CaFe2P2 (I4/mmm) was studied in DFT-r2SCAN, where its ΔE_f equals -0.8 eV per atom.
The (100) surface of La2Pd2Ge (C2/c) was studied in DFT-r2SCAN, where its E_surf equals 1.0 J/m².
the ErFeIr(013) surface (#74) was studied in DFT-r2SCAN, where its vacuum work function equals 3.7 eV.
A neutral gallium-site vacancy (v(Ga)) in Ga2N2Ti3V (#156) (Ga-rich) was studied in DFT-r2SCAN, where its formation enthalpy equals 2.5 eV.
A neutral bismuth-site vacancy (VBi) in lithium bismuthate (#56) was studied in DFT-r2SCAN, where its change in net spin moment caused by a single vacancy equals 1 μ_B.
the Ge2O48PdSi21(11-1) surface (#5) was studied in DFT-r2SCAN (remark: may be polar), where its E_surf equals 1.4 J/m².
Ba4O12Ru3Ti (#166) was studied in DFT-r2SCAN, where its ρ equals 6.72 g/cc, its signed distance to the hull of all other phases (positive above) equals 3 meV per atom and its crystal binding energy relative to isolated atoms equals 5.69 eV per atom.
Within DFT-HSE06, BLaO6W (#4) is found to have a calculated direct band gap of 5.79 eV.
the AuNb6Ta(210) surface (#200) was studied in DFT-r2SCAN, where its E_surf equals 2.4 J/m².
Within DFT-r2SCAN, AgCs (#166) is found to have a ΔE_f of 0.0 eV per atom.
dimagnesium carbide (#225) was studied in DFT-HSE06, where its total magnetic moment per atom equals 0.0 μ_B/atom.
Dy6O12W (#148) was studied in r2SCAN+rVV10, where its cell volume per atom equals 13 Å³ per atom.
Within DFT-r2SCAN, Sc5Se3 (Pnma) is found to have a total magnetic moment per atom of 0.0 μ_B/atom.
Within r2SCAN+rVV10, BaBi2S4 (#174) is found to have a formation energy of the most stable exchange antisite pair of 0.81 eV.
A dilute Sb solute in NbSi (Cmcm) was studied in DFT-r2SCAN, where its dilute heat of solution of Sb equals 2.22 eV, its Sb solution enthalpy at saturation equals 2.31 eV and its Sb impurity relaxation volume Ω_rel equals 11.2 Å^3.
Interstitial Co in monoclinic Ga2S3 (Cc) was studied in DFT-r2SCAN, where its volume occupied by a single inserted Co atom equals 8.2 Å^3 and its change in total cell magnetisation on addition of one cobalt atom equals 1.05 μ_B.